Q: What does r2SCAN+D3(BJ) give for a nanosheet of triclinic AgBSe₂ (P1̄, triclinic) (1-layer slab)?
A: The CBM depth below vacuum is 3.97 eV.

Task: estimate the DFT-PBEsol result for a (1 0 0)-oriented surface of tetragonal Li₂RbF₃ (I4/mmm, tetragonal) (7.7 Å thin film).
Answer: CBM depth below vacuum 1.03 eV

Task: estimate the PBEsol+D3(BJ) result for the (010) surface of Bi5Sb7 (Cm) (19.9 Å film).
Answer: CBM depth below vacuum 4.20 eV

Task: estimate the DFT-HSE06 result for a (1 1 0)-oriented surface of cubic CaSrGe (F4̄3m, cubic) (7.8 Å thin film).
Answer: CBM depth below vacuum 3.14 eV

Q: What does DFT-PBEsol give for the (010) surface of Sr4SbBr5 (C2/m) (6.9 Å film)?
A: The CBM depth below vacuum is 2.92 eV.

Task: estimate the r2SCAN+SOC result for a (0 0 1)-oriented surface of orthorhombic LaLiGe₂ (Pnma, orthorhombic) (5.4 Å thin film).
Answer: CBM depth below vacuum 3.00 eV

Task: estimate the DFT (LDA) result for a (1 0 0)-oriented surface of monoclinic AuRbSeS₂ (C2/c, monoclinic) (9.1 Å thin film) (remark: doubtful: the cells may differ in a second way, such as a distortion that only some of them made, so their differences needn't come from the stated change).
Answer: CBM depth below vacuum 3.53 eV

Task: estimate the HISS+SOC result for a (0 1 0)-oriented surface of monoclinic HgPbBaO₂Br₂ (Cm, monoclinic) (8.2 Å thin film).
Answer: CBM depth below vacuum 2.11 eV

Q: What does DFT-HSE06 give for Al_Mo in a sheet of molybdenum ditelluride (1 out of 12) (remark: doubtful)?
A: The CBM depth below vacuum is 4.45 eV.

Task: estimate the PBEsol+D3 result for a (0 1 0)-oriented surface of monoclinic lanthanum aluminate (C2/c, monoclinic) (9.8 Å thin film).
Answer: CBM depth below vacuum 2.34 eV

Task: estimate the DFT-r2SCAN result for a (1 0 0)-oriented surface of orthorhombic ZrCa₂O₄ (Pbam, orthorhombic) (14.2 Å thin film).
Answer: CBM depth below vacuum 2.87 eV

Task: estimate the r2SCAN+rVV10 result for a (0 1 0)-oriented surface of pucherite (bismuth vanadate) (17.8 Å thin film).
Answer: CBM depth below vacuum 4.87 eV

Q: What does DFT-HSE06 give for the (010) surface of In5AsSb4 (Imm2) (11.4 Å film)?
A: The CBM depth below vacuum is 3.87 eV.

Q: What does HISS give for a (112̄0)-oriented surface of trigonal ordered Ga₀.₂₅Al₀.₇₅P₀.₅As₀.₅ (P3m1, trigonal) (7.9 Å thin film)?
A: The CBM depth below vacuum is 3.59 eV.

Task: estimate the BEEF-vdW result for the (11-20) surface of RbLi2AcBi2 (P-3m1) (7.3 Å film).
Answer: CBM depth below vacuum 3.18 eV

Task: estimate the N12-SX result for a (0 1 0)-oriented surface of orthorhombic HfSr₂Te₄ (Pbam, orthorhombic) (13.1 Å thin film).
Answer: CBM depth below vacuum 3.22 eV

Task: estimate the DFT-PBEsol result for a (0 1 0)-oriented surface of monoclinic InTlF₃ (C2/m, monoclinic) (4.4 Å thin film).
Answer: CBM depth below vacuum 3.43 eV

Q: What does rMGGAC give for the (11-20) surface of LiMgH3 (R-3) (9.9 Å film)?
A: The CBM depth below vacuum is 1.80 eV.

Task: estimate the r2SCAN+D3(BJ)-ATM result for a neutral Se vacancy (site 2 of 3) in a sheet of WMoSSe3 (36-atom cell) (remark: doubtful).
Answer: CBM depth below vacuum 4.56 eV

Task: estimate the mTASK result for a (0 1 0)-oriented surface of orthorhombic ordered Ga₀.₂Al₀.₈P₀.₈As₀.₂ (Imm2, orthorhombic) (9.7 Å thin film).
Answer: CBM depth below vacuum 3.80 eV

Task: estimate the HISS result for a (112̄0)-oriented surface of trigonal ordered Hg₀.₂₅Zn₀.₇₅Se (P3m1, trigonal) (10.1 Å thin film).
Answer: CBM depth below vacuum 3.88 eV

Q: What does WC give for a (112̄0)-oriented surface of trigonal BiInCsH (P3m1, trigonal) (9.5 Å thin film)?
A: The CBM depth below vacuum is 2.61 eV.

Q: What does DFT-r2SCAN give for the (100) surface of Ga4GeSb2Te (I-42m) (6.0 Å film)?
A: The CBM depth below vacuum is 4.60 eV.

Q: What does DFT-HSE06 give for a (112̄0)-oriented surface of trigonal ordered Mg₀.₅Cd₀.₂₅Hg₀.₂₅Te (P3m1, trigonal) (9.2 Å thin film)?
A: The CBM depth below vacuum is 3.56 eV.